Calculated properties

- Ta (110) in contact with N-terminated Ti₃AlN (111): r2SCAN+rVV10 work of separation 4.63 J m⁻², min(W_sep, 2γ_metal) 4.63 J m⁻², equilibrium contact angle 52 degrees, interface spacing 1.29 Å